First-principles data

| Compound | Symmetry | System | Method | Result |
|---|---|---|---|---|
| Au$_{3}$ZnGa$_{2}$ | P4/mmm | - | DFT-r2SCAN | ΔH$_{f}$ -0.1 eV atom⁻¹ |
| Ga$_{3}$AlNP$_{3}$ | Pmm2 | - | GFN1-xTB (tight binding) | lowest optical-branch frequency at the BZ center (negative for an imaginary mode) 76.73 1/cm |
| B$_{2}$Al$_{2}$P$_{3}$As | P3m1 | - | DFT-HSE06 | calculated smallest direct gap 1.904 eV |
| LaAgOSe | P4/nmm | - | SevenNet-l3i5 (machine-learned potential) | ΔH$_{f}$ -2.0 eV atom⁻¹ |
| trigonal ordered SnS0.5Se0.5Te | P3m1, #156 | - | vdW-DF-cx | volume per atom 27 Å³ per atom |
| Ga$_{2}$AlNSb$_{2}$ | Imm2 | - | r2SCAN+SOC | ΔH$_{f}$ -0.2 eV atom⁻¹ |
| pyrite-type GeN$_{2}$ | - | +0.5% biaxial strain parallel to (001) | r2SCAN+D3(BJ) | volume per atom 9 Å³ per atom |
| NaRhF6 | R-3 | -0.8% biaxial strain in the (0001) plane | AM05 | average DOS within approximately ±0.2 eV of the Fermi level 0.887 states/eV per atom; near-E$_{F}$ spin polarization -99.95 %; largest local spin magnetic moment μ$_{spin}$ 1.116 μ_B |